Computed values

compound	case	theory	remark	mean position of the majority-spin Tc d resonance in the conduction band with respect to the valence band top [eV]	low-energy edge of the majority-spin technetium d level in the conduction band, referenced to the valence band top [eV]	maximum energy of the majority-spin Tc d-like conduction-band resonance above E_VBM [eV]	fractional occupation of the majority-spin Tc d level in the CB [%]	Tc character of the majority spin Tc d-derived conduction-band level [%]
2H-WS2 (P63/mmc) with Tc on 4.17% of the W sites (7.7×10²⁰ cm⁻³)	bulk layered crystal, periodic array of neutral dopants, at the undoped r2SCAN+rVV10 lattice, site symmetry mm2, no spin-orbit coupling	r2SCAN on r2SCAN+rVV10 geometries	not checked against measurements; another form is close in energy, and other methods may prefer it	1.58	1.20	2.14	0.0	33